## InGaZnO4 (amorphous, quench rate = 3 K/ps), O atom (bonded to 2 In and 1 Ga; 2.44 Å from the defect) at an O vacancy holding two H (charge +2; as one H on metal and a hydroxyl; the missing O was bonded to 3 In and 1 Zn; nearest metals In at 2.1 Å, In at 2.1 Å, In at 2.6 Å, Zn at 2.7 Å and Ga at 3.2 Å)
HSE06 on r2SCAN geometries results
remark: such values missed their lab check; a learned potential made the glass
C_Q (e²qQ/h) of ¹⁷O: 5.62 MHz